| compound | symmetry | case | method | result | measured |
|---|---|---|---|---|---|
| Co4Zn | P41212 | - | r²SCAN | net magnetic moment 1.38 μB/atom | - |
| MnS2 (manganese disulfide) | No. 58 | - | r²SCAN+rVV10 | largest atomic moment 4.21 μB; magnetisation 0.00 T; size of the spin polarisation at Fermi level 0.0 %; lead of parallel spins over the best other order -140 meV per magnetic atom | MnS2 (Pa-3): ordered moment = 5 μB (for Mn, 4.2 K) |
| D03 triiron silicide | - | transition: Curie | PBE linear response | Curie-Weiss temperature by linear response 948 K; magnon bandwidth by linear response 704 meV | - |
| Li2LuScO4 | No. 13 | - | r²SCAN | formation energy -3.15 eV/atom | - |
| KYP2O6 | No. 194 | - | r²SCAN | formation energy -2.79 eV/atom | - |
| MnFeGe4 | No. 125 | - | r²SCAN | net magnetic moment 0.68 μB/atom | - |
| Si3As4S12 | No. 215 | - | r²SCAN | volume 41.9 Å³/atom | - |
| La2Cu9Ga8 | No. 166 | - | r²SCAN | density 7.99 g/cm³; energy above competing phases 63 meV/atom; cohesive energy 3.75 eV/atom; states at Fermi level 0.34 per eV per atom | - |
| Pt3Ga | I4/mcm | - | r²SCAN | density 18.16 g/cm³; energy above competing phases -38 meV/atom; cohesive energy 5.45 eV/atom; states at Fermi level 0.53 per eV per atom | - |
| Mo2CrB2H | P4/mbm | - | r²SCAN | shear modulus 177 GPa; Young's modulus 439 GPa | - |
| WO2Cl2 (tungsten(VI) dichloride dioxide) | No. 9 | - | r²SCAN+rVV10 | density 4.62 g/cm³; cohesive energy 5.16 eV/atom | WO2Cl2 (phase not stated): density = 4.67 g/cm³ |
| CsTc3Sb5 | No. 191 | - | r²SCAN | density 6.46 g/cm³; cohesive energy 3.65 eV/atom; states at Fermi level 0.49 per eV per atom | - |
| ordered W0.5Mo0.5Pt | No. 123 | - | r²SCAN | formation energy -0.23 eV/atom | - |
| LiV5O8 | R-3m | - | r²SCAN | calculated band gap 0.26 eV | - |
| NaTaSe2 | P63/mmc | - | HSEsol | net magnetic moment 0.00 μB/atom | - |
| V3Si (trivanadium silicide) | No. 194 | - | GGA-PBE | largest atomic moment 0.19 μB; magnetisation 0.15 T; size of the spin polarisation at Fermi level 21 %; lead of parallel spins over the best other order 3 meV per magnetic atom | - |